Within rVV10, Mo2CrS2Se4 in P3m1 (ε_biax = -1% in the (0001) plane) (remark: not the ground state; doubtful; without LO-TO splitting) is found to have an ω_max(Γ) of 442 cm⁻¹.
Si2SnGe in Cc (under uniaxial strain of +2% in the [001] direction, other dimensions fixed) was studied in GFN1-xTB (tight binding) (remark: without LO-TO splitting), where its ω_max(Γ) equals 453 cm⁻¹.
Mn3Ga2Al in Cmmm (strained +1.5% in shear between [010] and [001]) was studied in r²SCAN (remark: without LO-TO splitting), where its ω_max(Γ) equals 329 cm⁻¹.
Within r²SCAN, Ta2O5 in Cmmm (+3.6% shear strain between [100] and [010]) (remark: without LO-TO splitting) is found to have an ω_max(Γ) of 860 cm⁻¹.
Au2GaAlO4 in P-6m2 was studied in r²SCAN (remark: without LO-TO splitting), where its ω_max(Γ) equals 785 cm⁻¹.
Within GGA-PBEsol, TiSiC2 in P-4m2 (+2.4% uniaxial strain along [100]) (remark: without LO-TO splitting) is found to have an ω_max(Γ) of 746 cm⁻¹.
V4Mo in R-3m was studied in PET-OMAD-S (machine-learned potential) (remark: without LO-TO splitting), where its ω_max(Γ) equals 255 cm⁻¹.
Hg2Zn4S3Se3 in P3m1 was studied in Stillinger-Weber (force field) (remark: without LO-TO splitting), where its ω_max(Γ) equals 448 cm⁻¹.
K2GeSeTe in P2_1/m was studied in r²SCAN (remark: without LO-TO splitting), where its ω_max(Γ) equals 260 cm⁻¹.
Within PET-OMat-S+D3(BJ) (machine-learned potential), Ba2LaRuO6 in R-3 (-1% uniaxial strain along [0001]) (remark: not the ground state; without LO-TO splitting) is found to have an ω_max(Γ) of 722 cm⁻¹.
Within MACE-MPA-0 (machine-learned potential), Ba2LiO3 in Immm (remark: without LO-TO splitting) is found to have an ω_max(Γ) of 430 cm⁻¹.
B2NP in P3m1 (at 16 GPa) was studied in r²SCAN (remark: without LO-TO splitting), where its ω_max(Γ) equals 1031 cm⁻¹.
Ca3Cd2As4 in C2/m was studied in PET-OMat-S (machine-learned potential) (remark: without LO-TO splitting), where its ω_max(Γ) equals 205 cm⁻¹.
ZnBeSe2 in I-42d (+3% shear strain between [110] and [001]) was studied in GGA-PBEsol (remark: without LO-TO splitting), where its ω_max(Γ) equals 525 cm⁻¹.
Within r²SCAN, PtAu3 in C2/m (remark: without LO-TO splitting) is found to have an ω_max(Γ) of 161 cm⁻¹.
Within PET-OMAD-S (machine-learned potential), TaNiGe in Pnma (remark: without LO-TO splitting) is found to have an ω_max(Γ) of 301 cm⁻¹.